Simulation summary

Within PBEsol on r2SCAN+rVV10 geometries, an MFM capacitor at V = 0 (film: Pca21 Hf0.5Zr0.5O2 (001), both electrodes: TiN (111) with Ti termination) (8 cation planes thick, ordered alloy, rock-salt TiN strained to fit the film, abrupt single-domain model, polarization counted from cubic fluorite, with Ta in place of all the outermost cations and 1/2 O added for each outermost cation at its top interface, polarized away from the top interface) (remark: not checked against measurements; the film became distorted at an interface) is found to have an Ez in the film (+z along the out-of-plane polarization) of -4.8 MV/cm.